First-principles data

With r2SCAN, we obtain for La3Ti2Ge2Si2N11 (space group No. 32) a calculated density of 5.12 g/cm³ and a cohesive energy Ec of 5.82 eV atom⁻¹.

With r²SCAN+rVV10, we obtain for HgCdSn2P4 (space group I-4) a calculated density of 5.56 g/cm³, a decomposition energy ΔEd (compound minus competing phases) of 22 meV/atom and a cohesive energy Ec of 2.98 eV atom⁻¹.

Calculations on MgSc7N8 (space group Fm-3m) with r2SCAN yield a calculated density of 4.15 g/cm³, a decomposition energy ΔEd (compound minus competing phases) of 63 meV/atom, a cohesive energy Ec of 6.20 eV atom⁻¹ and a total density of states (TDOS) at EF of 0.21 per eV per atom.

Calculations on AlSiP3 (space group Pnma) with r2SCAN yield a calculated density of 2.76 g/cm³, a decomposition energy ΔEd (compound minus competing phases) of 12 meV/atom and a cohesive energy Ec of 4.06 eV atom⁻¹.

Calculations on Cs(OF2)(PF6) (space group No. 2) with r²SCAN+rVV10 yield a calculated density of 3.29 g/cm³, a decomposition energy ΔEd (compound minus competing phases) of 30 meV/atom and a cohesive energy Ec of 3.54 eV atom⁻¹.

With r²SCAN+rVV10, we obtain for Be2PN3 (space group No. 36) a calculated density of 3.24 g/cm³, a decomposition energy ΔEd (compound minus competing phases) of -170 meV/atom and a cohesive energy Ec of 5.51 eV atom⁻¹.

With PBEsol, we obtain for Sc2Ga5O10 (space group No. 166) a calculated density of 5.17 g/cm³, a decomposition energy ΔEd (compound minus competing phases) of 87 meV/atom and a total density of states (TDOS) at EF of 0.07 per eV per atom.

With r2SCAN, we obtain for GaAlGeSiAs2 (space group No. 31) a calculated density of 4.31 g/cm³, a decomposition energy ΔEd (compound minus competing phases) of 26 meV/atom and a cohesive energy Ec of 3.79 eV atom⁻¹.

Calculations on CsZr4O4(AsO4)3 (space group P-42m) with r2SCAN yield a calculated density of 2.77 g/cm³, a decomposition energy ΔEd (compound minus competing phases) of 78 meV/atom and a cohesive energy Ec of 5.80 eV atom⁻¹.

With r2SCAN, we obtain for chalcopyrite BeSiAs2 (space group No. 122) a calculated density of 4.10 g/cm³, a decomposition energy ΔEd (compound minus competing phases) of -118 meV/atom and a cohesive energy Ec of 3.85 eV atom⁻¹.

With r2SCAN, we obtain for MoGe (space group No. 198) a calculated density of 9.12 g/cm³, a decomposition energy ΔEd (compound minus competing phases) of 73 meV/atom, a cohesive energy Ec of 4.83 eV atom⁻¹ and a total density of states (TDOS) at EF of 0.67 per eV per atom.

With r2SCAN, we obtain for Au4InGa3O8 (space group P63/mmc) a calculated density of 10.15 g/cm³ and a cohesive energy Ec of 4.23 eV atom⁻¹.

Calculations on PrFeO4 (space group No. 36) with r2SCAN yield a calculated density of 6.24 g/cm³ and a decomposition energy ΔEd (compound minus competing phases) of 21 meV/atom.

Calculations on SnTaS2 (space group No. 194) with r2SCAN yield a calculated density of 7.18 g/cm³, a decomposition energy ΔEd (compound minus competing phases) of 3 meV/atom, a cohesive energy Ec of 5.23 eV atom⁻¹ and a total density of states (TDOS) at EF of 0.26 per eV per atom.

With r²SCAN+rVV10, we obtain for IrSbAs (space group No. 14) a calculated density of 10.88 g/cm³ and a cohesive energy Ec of 4.90 eV atom⁻¹. Measurements on it find a density of 11.04 g/cm³ (arsenopyrite, 298 K).

Calculations on GaGeAsTe (space group No. 160) with r²SCAN+rVV10 yield a calculated density of 5.33 g/cm³, a decomposition energy ΔEd (compound minus competing phases) of 61 meV/atom and a cohesive energy Ec of 3.36 eV atom⁻¹.